Crystal & Space group & System & Functional & Remark & Isotropic ⁴⁷Ti hyperfine coupling a [MHz] \\
\hline
monoclinic HfO2 & P21/c & Ti on Hf's site next to Zr on Hf's site, charge +1, spin 1/2, about C1 symmetry, nucleus: Ti with 7 O at 1.88 to 2.24 Å, part of the defect, 2.06 Å from the atom with the most spin & HSE & transition-metal guests' couplings missed their lab check; much of the isotropic part may be the PAW potential's error; the orbital term is left out, and may be large & 3.29 \\
wurtzite aluminum nitride & No. 186 & Ti$_{Al}$-Y$_{Al}$, charge -1, spin 1, about Cs symmetry, nucleus: Ti with 5 N at 2.04 to 2.69 Å, part of the defect and with the most spin & PBEsol on HSE06 geometries & transition-metal guests' couplings missed their lab check; much of the isotropic part may be the PAW potential's error; the orbital term is left out, and may be large & 20.8 \\